formula & symmetry & functional & net magnetization [Bohr magnetons per atom] \\
\hline
Zn$_3$Al$_2$Te$_6$ & C2 & HSEsol & 0.00 \\
Sr$_3$SbBO$_3$ & P6$_3$/mmc & r2SCAN+rVV10 & 0.00 \\